- HfNb2Mo3 (P4/mmm, No. 123), Zr_{Nb} defect, 1/8 substitution: PBEsol density of electronic states g(E) within roughly 0.4 eV on either side of the Fermi level 1.066 states/eV per atom